{"formula": "orthorhombic KCuAlF6", "sg": "Pnma, #62", "xc": "HSE06", "largest magnitude of the magnetisation integrated over one Cu-centred atomic sphere [Bohr magnetons]": 0.83}
{"formula": "rhombohedral Sc3Co8Cu", "sg": "R3m, #160", "xc": "r²SCAN", "Sc 3d partial density of states at the Fermi level per eV per Sc atom": 0.42, "Co 3d partial density of states at the Fermi level per eV per Co atom": 1.02, "Cu 3d partial density of states at the Fermi level per eV per Cu atom": 0.11}
{"formula": "FeRh2Pt6", "sg": "P42/mnm", "xc": "r²SCAN", "Fermi-level DOS including spin-orbit effects [per eV per atom]": 0.85, "atomisation energy per atom including spin-orbit effects [eV atom⁻¹]": 5.26}
{"formula": "hexagonal ZrCo6Sn6", "sg": "P6/mmm, #191", "xc": "r²SCAN", "calculated band gap [eV]": 0.00}
{"formula": "K2MgB4N4H20", "sg": "I41/a", "xc": "r²SCAN shifted to the HSE06 gap", "refractive index perpendicular to the c axis at 589 nm": 1.54, "n_c(589 nm)": 1.55}
{"formula": "In3GaSn", "sg": "P21/m", "xc": "r²SCAN", "volume-normalised absorption cross-section of a small spherical particle in water over 400–700 nm [μm²/μm³]": 4.4, "volume-normalised absorption cross-section of a small spherical particle in water over 700–1350 nm [μm²/μm³]": 1.2}
{"formula": "hexagonal Mg3Rh2PtZn3", "sg": "P-62m, #189", "xc": "r²SCAN", "energy width ΔE of the hyperbolic window [eV]": 0.00, "mean imaginary dielectric constant ε₂ due to interband transitions at wavelengths of 800 to 2500 nm": 34}
{"formula": "hexagonal Hf3O", "sg": "P6322, #182", "xc": "r²SCAN", "shear modulus G [GPa]": 80.9, "Young's modulus (Y) [GPa]": 208, "lateral contraction ratio ν": 0.28, "mass density [g/cc]": 13.4, "incompressibility K [GPa]": 160, "elastic anisotropy (universal index)": 0.28}